Compound	Symmetry	System	Theory	Remark	Result	observed
BaPd2Au	#166	(10-10)-oriented surface, 8.0 Å thin film	LDA	-	work function 4.02 eV	-
CdZn2Te3	#36	(100)-oriented surface, 19.7 Å thin film	LDA	doubtful: it includes the strain energy of another functional's geometry	surface energy 0.43 J/m2	-
Ti2Pt2In	-	slab model of the (100) surface, roughly 7 angstroms thick, using the ordered phase's crystallographic axes, outermost platinum atoms replaced by palladium	r2SCAN	-	density of states within about 0.2 eV of the Fermi level 0.960 states/eV per atom	-
In2Ga8P5Sb5	#8	neutral phosphorus on the indium site (P_In) (next to 2 P and 2 Sb), 40 atoms per supercell	mBEEF	-	calculated gap between filled and empty levels 0.000 eV	-
In5P3As2	#5	(100)-oriented surface, 14.1 Å thin film	optB88-vdW	-	electron affinity 3.69 eV	-
Si3Ge2Sn	#119	neutral tin vacancy defect (Vac_Sn), vs. pure elements, 30 atoms/cell	LAK	doubtful: it includes the strain energy of another functional's geometry	formation energy 0.90 eV	-
CrNi4	#87	(101)-oriented surface, 8.7 Å thin film	optB88-vdW	-	density of states within about 0.2 eV of the Fermi level 1.405 states/eV per atom	-
LaGa2Ge2	#164	-	BEEF-vdW	-	calculated band gap 0.00 eV	-
MnP-type NiSi	-	(001)-oriented surface, 13.8 Å thin film	HSE06	-	work function 4.51 eV	NiSi (Pnma): work function = 4.84 eV
ZrPdSn	Pnma	(010) surface, 6.8 Å film	vdW-DF3-opt2	-	work function 4.59 eV	-
lacunar spinel V4GeSe8	#216	-	PBEsol	-	formation energy -0.68 eV/atom	-
Sc5TiIn6	Immm	(001) surface, 19.9 Å film	HISS	doubtful: it includes the strain energy of another functional's geometry	surface energy 1.10 J/m2	-